{"compound": "pristine Ru(0001)", "system": "reaction Ru(tmm)(CO)3 → C7H5O3Ru* + H* (by C-H scission; Ru(tmm)(CO)3 = tricarbonyl(trimethylenemethane)ruthenium) at a full inhibitor layer of acetic acid (bound by AcOH → C2H3O2* + ½ H2; 7.6 per nm²), less one molecule per cell,, 1.57 nm² periodic slab model", "method": "r2SCAN+rVV10", "reacting C-H distance at the transition state [Å]": 1.56, "reacting H-Ru distance at the transition state [Å]": 1.62, "reacting C-Ru distance at the transition state [Å]": 2.08}
{"compound": "pristine Cu(111)", "system": "reaction Hf(NEtMe)4 → C12H31HfN4* + H* (by C-H scission; Hf(NEtMe)4 = tetrakis(ethylmethylamido)hafnium) at a full inhibitor layer of acetic acid (bound by AcOH → C2H3O2* + ½ H2; 6.7 per nm²), less one molecule per cell,, 1.48 nm² periodic slab model", "method": "r2SCAN+rVV10", "remark": "an unconfirmed saddle; the inhibitors move aside, over an unknown barrier", "reacting C-H distance at the transition state [Å]": 1.86, "reacting H-Cu distance at the transition state [Å]": 1.92, "reacting C-Cu distance at the transition state [Å]": 3.27}
{"compound": "bare W(110)", "system": "reaction Hf(NMe2)4 → C8H23HfN4* + H* (by C-H scission; Hf(NMe2)4 = tetrakis(dimethylamido)hafnium) at a full inhibitor layer of benzotriazole (bound by benzotriazole → C6H5N3*; 2.0 per nm²), less one molecule per cell,, 1.48 nm² cell", "method": "r2SCAN+rVV10", "reacting C-H distance at the transition state [Å]": 1.46, "reacting H-W distance at the transition state [Å]": 1.81, "reacting C-W distance at the transition state [Å]": 2.46}
{"compound": "pristine Co(0001)", "system": "reaction Ru(EtCp)2 → C14H17Ru* + H* (by C-H scission; Ru(EtCp)2 = bis(ethylcyclopentadienyl)ruthenium) at a full inhibitor layer of acetylacetone (enol) (bound by Hacac → C5H7O2* + ½ H2; 2.7 per nm²), less one molecule per cell,, 1.47 nm² periodic slab model", "method": "r2SCAN+rVV10", "remark": "an unconfirmed saddle; the inhibitors move aside, over an unknown barrier", "reacting C-H distance at the transition state [Å]": 1.52, "reacting H-Co distance at the transition state [Å]": 1.54, "reacting C-Co distance at the transition state [Å]": 1.95}
{"compound": "bare Mo(110)", "system": "reaction SiH2(NEt2)2 → C8H21N2Si* + H* (by C-H scission; SiH2(NEt2)2 = bis(diethylamino)silane) at a full inhibitor layer of aniline (bound by aniline → C6H6N* + ½ H2; 2.6 per nm²), 1.54 nm² cell", "method": "r2SCAN+rVV10", "reacting C-H distance at the transition state [Å]": 1.68, "reacting H-Mo distance at the transition state [Å]": 2.08, "reacting C-Mo distance at the transition state [Å]": 2.51}
{"compound": "bare TiN(100)", "system": "reaction Mo(PhEt)2 → C16H19Mo* + H* (by C-H scission, on the surface's metal atoms; Mo(PhEt)2 = bis(ethylbenzene)molybdenum) at a full inhibitor layer of aniline (bound by aniline → C6H6N* + ½ H2; 4.5 per nm²), less one molecule per cell,, 1.78 nm² cell", "method": "r2SCAN+rVV10", "remark": "other bonds change too", "reacting C-H distance at the transition state [Å]": 1.53, "reacting H-Ti distance at the transition state [Å]": 2.58, "reacting C-Ti distance at the transition state [Å]": 2.53}